Simulation summary

crystal; space group; theory; result
tetragonal TlInGa2Se4; I422, #97; HSE06; "valence band complexity factor N_v*K* from HSE06 2.7; minimum effective mass of holes over all directions at the HSE06 level 0.38 m₀; largest principal hole effective mass (HSE06) 5.30 m₀; minimum vertical separation between the two highest valence bands near the VBM (HSE06) 1.04 eV; assured p-type complexity factor at the HSE06 level 2.7; assured HSE06 hole DOS effective mass 1.05 m₀"
anti-Ruddlesden–Popper Ca4As2O; I4/mmm; HSE06; "valence band complexity factor N_v*K* from HSE06 1.3; minimum effective mass of holes over all directions at the HSE06 level 0.62 m₀; largest principal hole effective mass (HSE06) 0.66 m₀; minimum vertical separation between the two highest valence bands near the VBM (HSE06) 0.01 eV; assured p-type complexity factor at the HSE06 level 1.3; assured HSE06 hole DOS effective mass 0.77 m₀"
rhombohedral ordered CdTe0.25S0.75; R3m, #160; HSE06; "valence band complexity factor N_v*K* from HSE06 3.1; minimum effective mass of holes over all directions at the HSE06 level 0.23 m₀; minimum vertical separation between the two highest valence bands near the VBM (HSE06) 0.55 eV; assured p-type complexity factor at the HSE06 level 3.1; assured HSE06 hole DOS effective mass 0.73 m₀"